{"compound": "KHg2-type SrAl2", "method": "r2SCAN meta-GGA", "field gradient Vzz (Sr) [×10²¹ V/m²]": 3.59, "field gradient's asymmetry (Sr)": 0.31, "quadrupole coupling size (Sr) [MHz]": 26.5, "highest NQR line (Sr) [MHz]": 4.37, "field gradient Vzz (Al) [×10²¹ V/m²]": -0.52, "field gradient's asymmetry (Al)": 0.97}
{"compound": "Ag6NiBr12", "space_group": "#148", "method": "r²SCAN+U+rVV10", "elastic constant (C11) [GPa]": 60.1, "elastic constant (C12) [GPa]": 35.8, "elastic constant (C13) [GPa]": 26.6, "elastic constant (C33) [GPa]": 42.2, "elastic constant (C44) [GPa]": 8.5, "elastic constant (C14) [GPa]": -1.3}
{"compound": "Y4Pt2In5", "space_group": "#10", "method": "r2SCAN meta-GGA", "plasma frequency [eV]": 3.92, "rms Fermi velocity [×10⁵ m/s]": 5.16, "resistivity times mean free path [×10⁻¹⁶ Ω m²]": 18.0, "lowest plasma frequency [eV]": 2.87, "highest plasma frequency [eV]": 5.24, "resistivity times mean free path along best axis [×10⁻¹⁶ Ω m²]": 10.4}
{"compound": "RaAg2SnSe4", "space_group": "#23", "method": "r²SCAN+rVV10", "formation energy [eV/atom]": -0.84}
{"compound": "C12H9ClN4OS", "space_group": "#2", "method": "r²SCAN+rVV10", "energy above hull [meV/atom]": 260, "cohesive energy [eV/atom]": 5.08, "density [g/cm³]": 1.65}
{"compound": "AmI5", "space_group": "#8", "method": "r²SCAN+rVV10", "magnetic moment [μB/atom]": 1.00}
{"compound": "La2CoCuC", "space_group": "#123", "method": "r2SCAN meta-GGA", "reflectance (450 nm) [%]": 46, "reflectance (550 nm) [%]": 56, "reflectance (633 nm) [%]": 53, "reflectance (650 nm) [%]": 52}
{"compound": "GaSbO4", "space_group": "#109", "method": "r2SCAN meta-GGA", "electrons per atom (filled shells, Sb 5p)": 1.1, "band centre from the valence band top (filled shells, Sb 5p) [eV]": -5.10, "electrons per atom (filled shells, O 2p)": 5.0, "band centre from the valence band top (filled shells, O 2p) [eV]": -2.91}
{"compound": "C3H14FInN2O6P2", "space_group": "P-1", "method": "r²SCAN+rVV10", "bulk over shear modulus": 2.49, "longitudinal sound speed [km/s]": 4.43, "transverse sound speed [km/s]": 2.27, "mean sound speed [km/s]": 2.54, "Debye temperature [K]": 366, "minimum lattice thermal conductivity [W/(m K)]": 1.2}
{"compound": "Ti3Co2Ni", "space_group": "P-3m1", "method": "r2SCAN meta-GGA", "nearest neighbours (Ti–Co) [Å]": 2.58, "nearest neighbours (Ti–Ni) [Å]": 2.58}
{"compound": "MoCo2Ni", "space_group": "#139", "method": "r2SCAN meta-GGA", "log moment slope with log volume": 1.11, "hydrostatic bulk modulus [GPa]": 220}
{"compound": "La2PdPt4As3", "space_group": "#115", "method": "r2SCAN meta-GGA", "mean Bader basin volume (La) [Å³]": 21.0, "mean Bader basin volume (Pd) [Å³]": 17.6, "mean Bader basin volume (Pt) [Å³]": 21.4, "mean Bader basin volume (As) [Å³]": 17.3}
{"compound": "PrCo2Ge2", "space_group": "I4/mmm", "method": "r2SCAN meta-GGA", "states at the Fermi level [per eV per atom]": 0.56}
{"compound": "Ca3Tm2UN6", "space_group": "#12", "method": "r²SCAN shifted to the HSE06 gap", "refractive index at 589 nm (perpendicular to the ab plane)": 2.58, "refractive index at 589 nm (along b)": 2.73, "refractive index at 589 nm (along a)": 2.73}
{"compound": "CaRuO3", "space_group": "#182", "method": "r2SCAN meta-GGA", "magnetic moment [μB/atom]": 0.00}
{"compound": "NaLiSiAs2", "space_group": "#12", "method": "r2SCAN meta-GGA", "electron mass (along b) [m_e]": 0.085, "electron mass (at 10° from c) [m_e]": 0.36, "electron mass (at 10° from the normal to the bc plane) [m_e]": 0.76}